First-principles data

Formula  Symmetry  System  Theory  Remark  Result
Sr2TiRuO6  P4/mmm  -  r2SCAN  -  density of states within about 0.2 eV of the Fermi level 0.127 states/eV per atom; spin polarisation near the Fermi level -89.81 %; largest spin moment on one atom 1.114 μB
HfZrN2  P4/mmm  +1.6% biaxial strain parallel to (001)  PW91  -  density of states within about 0.2 eV of the Fermi level 0.330 states/eV per atom; mean Fermi velocity 9.609 10⁵ m/s; energy relative to the unstrained cell 10.19 meV/atom; mean in-plane stress, positive in tension 8.541 GPa
zirconium monosilicide  Cmmm  in the unit cell of TiSi  WC  -  density of states within about 0.2 eV of the Fermi level 0.340 states/eV per atom
HfSnS4  Cmmm  at 1.5 GPa  PBEsol  -  density of states within about 0.2 eV of the Fermi level 0.102 states/eV per atom
In2PSb  R-3m  in the unit cell of In2AsSb  revPBE+D3(BJ)  -  density of states within about 0.2 eV of the Fermi level 0.545 states/eV per atom; mean Fermi velocity 7.243 10⁵ m/s
CoMn  Cmmm  at 6 GPa  PBE  -  density of states within about 0.2 eV of the Fermi level 1.514 states/eV per atom; mean Fermi velocity 2.695 10⁵ m/s; spin polarisation near the Fermi level 5.50 %; largest spin moment on one atom 1.766 μB
Nb5S8  -  sheet  WC  doubtful  density of states within about 0.2 eV of the Fermi level 0.359 states/eV per atom
LiMg2Pt  Fm-3m  -  revPBE  -  density of states within about 0.2 eV of the Fermi level 0.379 states/eV per atom; mean Fermi velocity 7.998 10⁵ m/s
Ru4Cu3Al3  C2/m  +1.5% biaxial strain parallel to (001)  r2SCAN  -  density of states within about 0.2 eV of the Fermi level 0.762 states/eV per atom; energy relative to the unstrained cell 3.494 meV/atom; mean in-plane stress, positive in tension 2.810 GPa
AuCu2  I4/mmm  +1% uniaxial strain along [110]  WC  -  density of states within about 0.2 eV of the Fermi level 0.299 states/eV per atom; mean Fermi velocity 10.26 10⁵ m/s
D022 titanium trialuminide  -  -  PBE  -  density of states within about 0.2 eV of the Fermi level 0.432 states/eV per atom; mean Fermi velocity 4.639 10⁵ m/s
Fe2CoNi  P4/mmm  -  PBE  -  density of states within about 0.2 eV of the Fermi level 1.132 states/eV per atom; mean Fermi velocity 2.430 10⁵ m/s; spin polarisation near the Fermi level -74.87 %; largest spin moment on one atom 2.658 μB
BeFeNi2  P4/mmm  +2.25% biaxial strain parallel to (001)  PBEsol  -  density of states within about 0.2 eV of the Fermi level 0.575 states/eV per atom; spin polarisation near the Fermi level -23.79 %; largest spin moment on one atom 2.671 μB
LaPt2Si2  I4/mmm  -  PBEsol  -  density of states within about 0.2 eV of the Fermi level 0.608 states/eV per atom
La8Te  P-62m  +4.5% biaxial strain in the (11-20) plane, other dimensions held  PBEsol  -  density of states within about 0.2 eV of the Fermi level 1.619 states/eV per atom; energy relative to the unstrained cell 28.80 meV/atom; mean in-plane stress, positive in tension 2.771 GPa
RuIr  P4/mmm  shear strain of +1.5% between the [001] and [110] directions  r2SCAN  -  density of states within about 0.2 eV of the Fermi level 0.842 states/eV per atom; mean Fermi velocity 7.240 10⁵ m/s